F$_{O}$ in trigonal Ta$_{4}$Ba$_{5}$O$_{15}$ [P$\bar{3}$m1] (Wyckoff site 6i, x = 0.16, y = 0.84, z = 0.39) was studied in r2SCAN with HSE06 band edges (remark: further charges may be stable), where its no. of unpaired electrons for defect charge +1 equals 0.00 and its no. of unpaired electrons for defect charge 0 equals 1.

V$_{As}$ in rhombohedral Ca$_{8}$AsP$_{3}$I$_{4}$ [R$\bar{3}$m] was studied in r2SCAN+rVV10 with HSE06 band edges (remark: further charges may be stable), where its no. of unpaired electrons for defect charge +2 equals 1 and its no. of unpaired electrons for defect charge +1 equals 0.00.

O$_{i}$ in orthorhombic ZrCa$_{2}$O$_{4}$ [Pbam] was studied in r2SCAN with HSE06 band edges (remark: further charges may be stable), where its no. of unpaired electrons for defect charge +1 equals 1, its no. of unpaired electrons for defect charge 0 equals 0.00, its no. of unpaired electrons for defect charge -1 equals 1 and its no. of unpaired electrons for defect charge -2 equals 0.00.

Within r2SCAN with HSE06 band edges, O$_{F}$ in rhombohedral potassium hexafluoroarsenate [R$\bar{3}$m] is found to have a no. of unpaired electrons for defect charge +2 of 1, a no. of unpaired electrons for defect charge 0 of 1 and a no. of unpaired electrons for defect charge -1 of 0.00.